Simulation summary

Calculations on Mg2Cu3O5 in I-4m2 with MACE-MPA-0 (machine-learned potential) yield a ΔH_f of -1.41 eV atom⁻¹. With PBE, we obtain for HgTeWO6 in P-421m (remark: doubtful: it includes the strain energy of another functional's geometry) a ΔH_f of -1.29 eV atom⁻¹. Calculations on PRb6SbTe8 in Amm2, orthorhombic with PBE yield a ΔH_f of -0.64 eV atom⁻¹. With WC, we obtain for C3Ge3Si5Zr in Pm, monoclinic (remark: doubtful: it includes the strain energy of another functional's geometry) a ΔH_f of 0.20 eV atom⁻¹. Calculations on GeHgO3 in R32, rhombohedral with r2SCAN yield a ΔH_f of -1.08 eV atom⁻¹. With PBE+U, we obtain for F6FeO3V2 in C2, monoclinic a ΔH_f of -2.58 eV atom⁻¹. Calculations on AlGaO3 in R32, rhombohedral with revPBE (remark: doubtful: it includes the strain energy of another functional's geometry) yield a ΔH_f of -2.24 eV atom⁻¹. Calculations on AsGa2InSb2 in I-4m2, tetragonal with PBEsol yield a ΔH_f of -0.12 eV atom⁻¹. Calculations on HfSeO5 in Pnma with r2SCAN (remark: doubtful: it includes the strain energy of another functional's geometry) yield a ΔH_f of -1.93 eV atom⁻¹. Calculations on Al2HfO6Pb in R32, rhombohedral with TPSS (remark: doubtful: it includes the strain energy of another functional's geometry) yield a ΔH_f of -2.67 eV atom⁻¹. Calculations on PtSSe3Ti in P3m1, trigonal with r2SCAN (remark: doubtful: it includes the strain energy of another functional's geometry) yield a ΔH_f of -0.88 eV atom⁻¹. Calculations on CdCoSn4 in I4/mcm, tetragonal with PBE yield a ΔH_f of 0.06 eV atom⁻¹. With MACE-MPA-0 (machine-learned potential), we obtain for CoH3Sn in Cmcm, orthorhombic a ΔH_f of 0.11 eV atom⁻¹. Calculations on CNbPTi in R3m, rhombohedral with PBEsol yield a ΔH_f of -0.89 eV atom⁻¹. With MACE-MPA-0 (machine-learned potential), we obtain for C2NbTa in P-6, hexagonal a ΔH_f of -0.07 eV atom⁻¹. With PBE, we obtain for CoMnPt2 in Pmmm, orthorhombic a ΔH_f of -0.25 eV atom⁻¹.